DFT results

Crystal & System & Method & EA [eV] \\
\hline
β-magnesium sulfate & (021) surface, top layer 0.5 O (out of MgSO$_2$), then half a plane of O, half a plane of O, MgSO$_{1.5}$ (out of MgSO$_2$) and O, from the bulk band edges & HSE06 hybrid DFT & 1.4 \\